RPBE//r2SCAN+rVV10 run on α-cristobalite SiO2(101) with 4.9 single silanols per nm², reaction O-Hf(C5H5)(NMe2)2* + H → O-Hf(C5H5)(NMe2)* + HNMe2 (ligand's removal by a hydrogen atom; following O-H* + HfCp(NMe2)3 → O-Hf(C5H5)(NMe2)2* + HNMe2; the grafted Hf is bonded to one O of the surface), 1.63 nm² cell (remark: not checked against measurements; other bonds change too) finished: reverse activation barrier measured from the adsorbed final state = 0.83 eV, overall energy barrier including desorption (largest rise from any state to a later one) = 0.16 eV
r2SCAN+rVV10 run on otherwise clean Si(001)-2×1, reaction PH2* → PH* + H* (decomposition of an adsorbed fragment; the group's H moves to a surface Si atom that is two bonds from its site, and its P atom bonds to a surface Si atom that is two bonds from its site) at the two atoms of one dimer (Si-PH2 and Si-H), 2.36 nm² cell (remark: this method missed its lab check on barriers; a bare dimer is flat rather than buckled in some state; a spin crossing wasn't calculated; its electronic state is in doubt) finished: activation energy of the reverse reaction = 1.34 eV
RPBE//r2SCAN+rVV10 run on otherwise clean Si(001)-2×1, with one Ge atom just under the site, reaction SiH3* → SiH2* + H* (decomposition of an adsorbed fragment; the group's H moves to a surface Si atom that is three or more bonds from its site, and its Si atom bonds to a surface Si atom that is bonded to its site) at the two atoms of one dimer (Si-SiH3 and Si-H), 2.36 nm² cell (remark: r2SCAN+rVV10 missed its lab check on barriers; a bare dimer is flat rather than buckled in some state; a spin crossing wasn't calculated; a structure isn't fully relaxed; the product isn't quite the equation's) finished: activation energy of the reverse reaction starting from an intermediate = 0.41 eV
r2SCAN run on a Si dangling bond (backed by two N and one O) near the interface of Si2N2O on Si(001), 3.5 Å into the amorphous Si2N2O from interface 1, total charge 0, reaction: Si• + HCl → Si-Cl + H (remark: one path at one site in one model; an end point may not be fully relaxed; more than one step, with one saddle converged; the products have a lower arrangement; not checked against measurements) finished: reverse reaction barrier = 0.18 eV
HSE06 run on a regular O atom near the interface of amorphous SiO2 on amorphous InGaZnO4 (model 2), 1.7 Å into the amorphous SiO2 from interface 1, total charge +1, reaction: O-H → H on another O, sought towards the channel's middle (remark: one path at one site in one model; not checked against measurements) finished: reverse reaction barrier = 1.18 eV
r2SCAN run on three-coordinated Si bonded to one Ge, one O and one Si near the interface of HfO₂/SiO₂ on Si₀.₅Ge₀.₅(001) biaxially strained to Si, 0.4 Å into the Si0.5Ge0.5 from interface 4, the lower (001) face of Si0.5Ge0.5 against SiO2, total charge +1, reaction: Si-H + H on an anion → bare Si + H2 (remark: one path at one site in one model; the same calculation in HSE06 missed its lab check) finished: reverse reaction barrier = 0.71 eV
HSE06 run on threefold-coordinated Si atom bonded to two Si and one O, close to the HfO₂/Si(001) interface, 0.4 Å into the Si from interface 1, the upper (001) face of Si against HfO2, total charge 0, reaction: Si• + HF → Si-F + H (remark: one path at one site in one model; the released atom ends up bonded, not free; an end point may not be fully relaxed; more than one step, with one saddle converged; not checked against measurements) finished: reverse reaction barrier = 1.24 eV
RPBE//r2SCAN+rVV10 run on hydroxylated anatase TiO₂(001) surface with 4.7 terminal OH per square nanometre, etch step *Ti + *OH + HF(g) + H2O(g) → *Ti-F + H2O(g) + H2O(g) (HF turning OH into H2O, with H2O as the proton's relay), periodic surface cell, 1.28 nm² in area (remark: not checked against measurements; other bonds change too) finished: reverse reaction barrier with the products still adsorbed = 0.44 eV, overall barrier including desorption (largest rise from any state to a later one) = 0.89 eV
r2SCAN run on threefold-coordinated Si atom (O_3≡Si•) near the interface of SiO₂ on Si(001) (model 2), 2.6 Å into the amorphous SiO2 from interface 1, total charge 0, reaction: Si-H + H2O → Si-OH + H2 (remark: one path at one site in one model; the products have a lower arrangement; not checked against measurements) finished: reverse reaction barrier = 2.59 eV, total-energy change from initial to final state = -0.78 eV
r2SCAN+rVV10 run on near-interface Si dangling-bond defect backed by one N and two C at nitrided SiO₂ on 4H-SiC(112̄0), 0.6 Å into the 4H-SiC from interface 2, total charge 0, reaction: Si• + H2 → Si-H + H (remark: one path at one site in one model; the end was held apart, and is no minimum; a doubtful saddle; no saddle lies above both ends; the same calculation in HSE06 missed its lab check) finished: reverse reaction barrier = 0.00 eV
rev-vdW-DF2//r2SCAN+rVV10 run on Ir(111) with a terrace Br density of 1.0 per nm², etch step *IrBr2 + *Br → IrBr3(g) (the Ir is an adatom, and takes Br from the terrace), periodic surface cell, 1.02 nm² in area (remark: not checked against measurements; a higher saddle may lie on the way; the product is barely a minimum) finished: reverse reaction barrier with the products still adsorbed = 0.04 eV
HSE06-D3(BJ)//r2SCAN+rVV10 run on hydroxylated monoclinic HfO2(-111), with 2.3 terminal OH, 2.3 bridging OH and 2.3 H2O per nm², reaction O-H* + SiMe3(NMe2) → O-SiMe3* + HNMe2 (first ligand exchange), simulation box cross-sectional area: 1.31 nm2 (remark: r2SCAN+rVV10 missed its lab check on barriers; a higher saddle may lie on the way; a lower path may exist; the by-product is still bonded) finished: E(TS) − E(adsorbed products) = 0.13 eV
RPBE run on regular In-O bond near the interface of amorphous Al₂O₃ on bixbyite In₂O₃(001), 0.3 Å into the amorphous Al2O3 from interface 1, total charge 0, reaction: In-O + H2 → In-H + H-O (remark: one path at one site in one model; the bonds that change differ from those named; the products have a lower arrangement; not checked against measurements) finished: reverse reaction barrier = 0.66 eV, total-energy change from initial to final state = -0.47 eV
r2SCAN+rVV10 run on SiO2 on Si0.75Ge0.25(110) strained to Si, Si dangling bond (backed by three Si, a centre of the Pb family) near the interface, 0.9 Å into the Si0.75Ge0.25 from interface 1, total charge 0, reaction: Si• + H2 → Si-H + H (remark: one path at one site in one model; the released atom ends up bonded, not free; the products have a lower arrangement; the same calculation in HSE06 missed its lab check) finished: reverse reaction barrier = 0.65 eV
HSE06 run on near-interface regular oxygen atom, a-HfO₂ on a-InGaZn₄O₇, 6.7 Å into the amorphous InGaZn4O7 from interface 1, total charge +1, reaction: O-H → H on another O, sought towards the channel's middle (remark: one path at one site in one model; not checked against measurements) finished: reverse reaction barrier = 0.23 eV
HISS run on ordinary Ga–O bond in the vicinity of the interface of amorphous Al₂O₃ on amorphous In₃GaZn₂O₈, 0.4 Å into the amorphous Al2O3 from interface 1, total charge 0, reaction: Ga-O + H2O → Ga-OH + H-O (remark: one path at one site in one model; the end is hardly a minimum; the products have a lower arrangement; not checked against measurements) finished: reverse reaction barrier = 0.05 eV, total-energy change from initial to final state = 0.76 eV
r2SCAN+rVV10 run on •Ga≡N3 defect near the SiO₂/GaN(11̄00) interface, 0.7 Å into the GaN from interface 2, total charge 0, reaction: Ga• + H2 → Ga-H + H (remark: one path at one site in one model; a doubtful saddle; no saddle lies above both ends; the end was held apart, and is no minimum; not checked against measurements) finished: reverse reaction barrier = 0.00 eV
r2SCAN run on near-interfacial oxygen vacancy in the Si₄O₅N₂/Si(001) system, 4.7 Å into the amorphous Si4O5N2 from interface 1, total charge +1, reaction: among the atoms of Si-H-Si, a step that breaks Si-H and forms N-H (remark: one path at one site in one model; a more direct path may be much lower; the products have a lower arrangement; not checked against measurements) finished: reverse reaction barrier = 1.02 eV
RPBE run on N DB with two Si back bonds and one Ga back bond near the Si₃N₄/Al₀.₂₅Ga₀.₇₅N interfaces on the polar faces, 1.5 Å into the amorphous Si3N4 from interface 1, the metal face, (0001), of Al0.25Ga0.75N against Si3N4, total charge 0, reaction: N• + H2 → N-H + H (remark: one path at one site in one model; the released atom ends up bonded, not free; more than one step, with one saddle converged; not checked against measurements) finished: reverse reaction barrier = 2.23 eV
ωB97M-V//r2SCAN+rVV10 run on β-Si₃N₄(0001) terminated with 6.0 NH₂/nm² and 6.0 NH/nm², etch step (*N)2Si(OH)2 + H2O(g) → (*N)Si(OH)3 + *NH (H2O breaking the Si-N back bond; once the site has reacted with 1 H2O; the site also has a dative bond to *NH2), periodic surface cell, 1.50 nm² in area (remark: r2SCAN+rVV10 missed its lab check on barriers; a higher saddle may lie on the way; a lower path may exist; other bonds change too) finished: activation energy of the reverse reaction = 2.14 eV
HSE06-D3(BJ)//r2SCAN+rVV10 run on clean GaAs(001)-β2(2×4), reaction GaCl3(g) → GaCl2* + Cl* (dissociative adsorption; GaCl2 goes to the Ga atom and Cl to the As atom) at a threefold atom at the trench's edge and the dimer atom that it bears (bare Ga and bare As), 2.55 nm² cell (remark: r2SCAN+rVV10 missed its lab check on barriers; one fragment hasn't reached its own site; other bonds change too) finished: activation energy of the reverse reaction = 0.09 eV
r2SCAN run on single O vacancy near where Al₂O₃ meets the As-terminated (001) face of In₀.₅Ga₀.₅As, 1.8 Å into the amorphous Al2O3 from interface 1, the upper As-terminated (001) face of In0.5Ga0.5As against Al2O3, total charge +1, reaction: H in the O vacancy → the vacancy + H on a nearby anion (remark: one path at one site in one model; an end point may not be fully relaxed; more than one step, with one saddle converged; the path dips below its end; not checked against measurements) finished: reverse reaction barrier = 0.46 eV
HSE06-D3(BJ)//r2SCAN+rVV10 run on GaN(0001), with three F for every four top Ga atoms, etch step *GaF2 + *N + HF(g) + HF(g) → *GaF2-F + *N-H + HF(g) (HF splitting its H-F bond over GaF2 and N, with a second HF as the proton's relay), periodic surface cell, 1.05 nm² in area (remark: not checked against measurements; a barrierless path may exist; a higher saddle may lie on the way; other bonds change too; the polar slab has an unscreened field; the product isn't quite the equation's; the saddle covers only a later part of the step; the saddle covers only part of the step) finished: reverse reaction barrier with the products still adsorbed = 0.75 eV
rev-vdW-DF2//r2SCAN+rVV10 run on otherwise adsorbate-free Ge(001)-(2×1), reaction SiH2* → SiH* + H* (decomposition of an adsorbed fragment; the group's H moves to a surface Ge atom that is bonded to its site) bridging neighbouring atoms of two dimers in one row (Ge and Sn), slab model with a 2.56 nm² lateral cell (remark: r2SCAN+rVV10 missed its lab check on barriers; other bonds change too; the surface rearranged as it relaxed) finished: activation energy of the reverse reaction = 0.21 eV